When the reaction NH3 → NH2* + H* (dissociative adsorption) on adsorbate-free Ag(111) (1.15 nm² slab cell) is calculated with transition-state theory on rev-vdW-DF2//r2SCAN+rVV10 (remark: r2SCAN+rVV10 missed its lab check on barriers), the log10 of the rate in s⁻¹ per unoccupied site for gas-phase reactant at 1 Torr crossing the barrier at 100 °C is -17.6, the log10 of the rate in s⁻¹ per unoccupied site for gas-phase reactant at 1 Torr crossing the barrier at 200 °C is -13.3, the log10 of the rate in s⁻¹ per unoccupied site for gas-phase reactant at 1 Torr crossing the barrier at 300 °C is -10.4, the log10 of the rate in s⁻¹ per unoccupied site for gas-phase reactant at 1 Torr crossing the barrier at 400 °C is -8.3, the lg(k/s⁻¹), adsorbed state → TS, at 100 °C is -14.1 and the lg(k/s⁻¹), adsorbed state → TS, at 200 °C is -8.6.
When the etch step (*Si)2(*SiF)SiF + NF3(g) → (*Si)(*SiF)SiF2 + *Si(NF2) (NF3 breaking the Si-Si back bond) on F/Si(100)-(2×1) with F-Si-Si-F dimers (periodic slab with a lateral area of 1.18 nm²) is calculated with transition-state theory on rev-vdW-DF2//r2SCAN+rVV10 (remark: r2SCAN+rVV10 missed its lab check on barriers; a lower path may exist; other bonds change too), the log10 of the forward rate per vacant site (s⁻¹) from the gas at a reactant partial pressure of 1 Torr and 25 °C is -0.4, the log10 of the forward rate per vacant site (s⁻¹) from the gas at a reactant partial pressure of 1 Torr and 250 °C is 0.8, the log10 of the forward rate per vacant site (s⁻¹) from the gas at a reactant partial pressure of 1 Torr and 600 °C is 1.7, the log₁₀[k(25 °C)/s⁻¹] for reaction from the adsorbed complex is 7.8 and the log₁₀[k(250 °C)/s⁻¹] for reaction from the adsorbed complex is 9.9.